thallium tin telluride (TlSnTe2) (space group P-3m1) by r2SCAN+rVV10 → crystal density 7.35 g/cm³, energy relative to competing phases 17 meV atom⁻¹, atomization energy per atom 3.00 eV/atom, Fermi-level density of states 0.40 per eV per atom
strontium nickel silicide (Sr3Ni3Si7) (space group Amm2) by r²SCAN → crystal density 4.57 g/cm³, atomization energy per atom 4.49 eV/atom, Fermi-level density of states 0.341 per eV per atom
pyroxene MnCaGe2O6 by r2SCAN+U+rVV10 → crystal density 4.56 g/cm³, energy relative to competing phases -3 meV atom⁻¹
Ti2Si2O7 (space group C2/m) by r²SCAN → crystal density 3.61 g/cm³, energy relative to competing phases 37 meV atom⁻¹, atomization energy per atom 6.54 eV/atom
Pd4AuCd3 (space group Pmmm) by r²SCAN → crystal density 11.93 g/cm³, energy relative to competing phases -5 meV atom⁻¹, atomization energy per atom 3.29 eV/atom, Fermi-level density of states 0.24 per eV per atom
Ba2MnAs2O8 (space group P21/c) by r2SCAN+U → crystal density 4.78 g/cm³, energy relative to competing phases 5 meV atom⁻¹
Yb2Te5O13 (space group P-1) by r²SCAN → crystal density 6.49 g/cm³, energy relative to competing phases -8 meV atom⁻¹, atomization energy per atom 4.35 eV/atom
lanthanum fluoride (La4F) (space group P-43m), nonmagnetic calculation by r²SCAN → crystal density 5.38 g/cm³, atomization energy per atom 4.35 eV/atom, Fermi-level density of states 1.318 per eV per atom